First-principles data

Within DFT (r2SCAN), Nb5B2N2 (Cmmm) is found to have a calculated energy band gap of 0.00 eV.

Within the RPA on formation and cohesion (on r2SCAN's orbitals), hexagonal Sc3In (P63/mmc) is found to have a cohesive energy E_coh from ACFDT-RPA of 3.84 eV/atom.

LaPd2VO6 (Pnma) was studied in DFT (r2SCAN), where its net magnetization equals 0.00 μB per atom.

Within DFT (r2SCAN), Sr5C2Te (P2/c) (remark: the magnetic order is undecided) is found to have a maximum magnetic moment on an individual atom of 0.04 Bohr magnetons, a μ_0M of 0.01 T and an unsigned degree of spin polarisation at E_F of 2 %.